1. 1T-TiSe2, two-dimensional crystal, layer count 1: optB88-vdW energy of cleavage 0.41 J m⁻²
2. SnGe2S3Se3 in P31m, no. 157, two-dimensional crystal, 2 monolayers: PET-MAD-S 1.6+D3(BJ) (machine-learned potential) energy of cleavage 0.34 J m⁻²
3. TaSe2 in P6_3/mmc, no. 194, two-dimensional crystal, layer count 1: optB88-vdW energy of cleavage 0.42 J m⁻²
4. 1T-SnSe2 in P-3m1, no. 164, two-dimensional crystal, 4 monolayers: PBE+D3(BJ) energy of cleavage 0.38 J m⁻²